Simulation summary

tetragonal BaLa2Se2F4 (I4/mmm) by r²SCAN => crystallographic density Dx 5.91 g/cm3, ΔE vs. competing phases 64 meV/atom, atomization energy per atom 5.64 eV per atom
tetragonal copper(I) vanadate (I-42m) by r²SCAN+U => crystallographic density Dx 5.52 g/cm3
monoclinic Ti4VC4 (C2/m) by r²SCAN => crystallographic density Dx 4.91 g/cm3, atomization energy per atom 6.87 eV per atom, N(EF) 0.332 per eV per atom
cubic nickel hexacyanoplatinate (Fm-3m) by r²SCAN => crystallographic density Dx 2.42 g/cm3, ΔE vs. competing phases 349 meV/atom, atomization energy per atom 5.73 eV per atom
cubic Rb2Ba2Mg7Ga4F24 (Fd-3m) by r²SCAN => crystallographic density Dx 4.26 g/cm3, ΔE vs. competing phases 122 meV/atom, atomization energy per atom 4.59 eV per atom
cubic ScCu2Al (Fm-3m) by PBEsol => crystallographic density Dx 5.75 g/cm3, ΔE vs. competing phases -24 meV/atom, N(EF) 0.39 per eV per atom
monoclinic Ag2Hg5GeS8 (Cm) by r²SCAN+rVV10 => crystallographic density Dx 6.71 g/cm3, atomization energy per atom 2.62 eV per atom
trigonal Bi2Sb (P-3m1) by r²SCAN+rVV10 => crystallographic density Dx 9.23 g/cm3, ΔE vs. competing phases 69 meV/atom, atomization energy per atom 2.55 eV per atom, N(EF) 0.51 per eV per atom [expt.: Bi2Sb (R-3m): density 8.886 g/cm³ (287.15 K, specific gravity of Bi-Sb alloy)]
Fe3CoSi4 (P21) by r²SCAN => crystallographic density Dx 6.56 g/cm3, ΔE vs. competing phases 3 meV/atom, atomization energy per atom 5.01 eV per atom, N(EF) 0.13 per eV per atom
V2SiO4 (Imma) by r²SCAN+U => crystallographic density Dx 4.50 g/cm3
trigonal Mg2InN (P-3m1) by PBEsol => crystallographic density Dx 4.39 g/cm3, ΔE vs. competing phases 44 meV/atom, N(EF) 0.21 per eV per atom
monoclinic Cu3GeO4 (C2/m) by r²SCAN => crystallographic density Dx 6.06 g/cm3, ΔE vs. competing phases 14 meV/atom, atomization energy per atom 4.42 eV per atom
monoclinic Bi(IO3)(SeO3) (P21/c) by r²SCAN+rVV10 => crystallographic density Dx 6.15 g/cm3, ΔE vs. competing phases -4 meV/atom, atomization energy per atom 3.50 eV per atom
tetragonal RuRh2Si4 (I41/a) by r²SCAN => crystallographic density Dx 6.97 g/cm3, ΔE vs. competing phases 23 meV/atom, atomization energy per atom 5.82 eV per atom
cubic ScTi3N4 (Pm-3m) by r²SCAN => crystallographic density Dx 5.13 g/cm3, ΔE vs. competing phases 34 meV/atom, atomization energy per atom 6.62 eV per atom, N(EF) 0.39 per eV per atom
Hf3BeBN2 (R3m) by r²SCAN => crystallographic density Dx 12.20 g/cm3, ΔE vs. competing phases -21 meV/atom, atomization energy per atom 6.98 eV per atom, N(EF) 0.15 per eV per atom